Calculated properties

tetragonal TaTiSi in I4/mmm, no. 139; optB88-vdW; DOS within ~0.4 eV of E_F 0.619 states/eV per atom
MgF2 in Pbcn, Bi substituting for Mg, 1 in 8; AM05 (remark: doubtful: it includes the strain energy of another functional's geometry); ΔE_sub 6.82 eV
orthorhombic cesium bromodiiodide(001) slab in Pnma, no. 62, thickness t = 14.5 Å; hybrid DFT (HSE06); mean nearest-neighbor separation 3.033 Å; distance between the top and bottom atomic planes of the slab 14.86 Å; minimum interatomic distance 2.754 Å
rhombohedral Sn4AgNi2(0001) slab in R-3m, no. 166, thickness t = 8.8 Å; BEEF-vdW (remark: doubtful: it includes the strain energy of another functional's geometry); surface energy 0.71 J m-2
trigonal Zn2Sc2O5 in P-3m1, no. 164; SevenNet-l3i5 (machine-learned potential); K_0 79 GPa
tetragonal VNb2HfC4 in I4/mmm, no. 139, neutral antisite niobium on the hafnium sublattice, simulation box of 32 atoms; DFT-PBEsol; DOS within ~0.4 eV of E_F 0.426 states/eV per atom
orthorhombic Ga3ZnMo2Ta4 in Amm2, no. 38; DFT-PBEsol; formation energy -0.16 eV per atom
Lu4SnGeTe2 in I-4; LAK (remark: doubtful: it includes the strain energy of another functional's geometry); enthalpy of mixing ΔH_mix from the I-42d end members Lu2GeTe and Lu2SnTe -0.246 meV/atom
cubic copper aluminate in Fd-3m, no. 227, neutral copper vacancy, 28-atom supercell, elemental reference states; MACE-MPA-0 (machine-learned potential); E_form 2.77 eV
hexagonal lutetium trihydride, substitutional hafnium impurity at the lutetium site, sublattice concentration 1/6; AM05 (remark: doubtful: it includes the strain energy of another functional's geometry); ΔE_sub 0.77 eV
Nb2WCN2 in P-6m2, neutral Nb vacancy, 24-atom cell; DFT (r2SCAN); DOS within ~0.4 eV of E_F 0.208 states/eV per atom
Ca3Pt4Si2 in C2/m, neutral Pt vacancy (9-fold site), 27-atom cell; hybrid DFT (HSE06); DOS within ~0.4 eV of E_F 0.381 states/eV per atom
monoclinic SrH4O2Cl2 in C2/c, no. 15, substitutional sulfur impurity at the chlorine site, sublattice concentration 1/8; rVV10; ΔE_sub 3.10 eV
monoclinic ordered GaAs0.5Sb0.5(001) slab in P2_1, no. 4, thickness t = 10.9 Å; r²SCAN+SOC (remark: doubtful: it includes the strain energy of another functional's geometry); surface energy 0.39 J m-2
MnFe4PtNi4 in P4mm, (110) surface, 7.2 Å film; DFT-PBEsol; surface energy 2.51 J m-2
orthorhombic GaMgSr in Pnma, no. 62; PET-OMat-S (machine-learned potential); elastic-constant Debye temperature T_D 229.4 K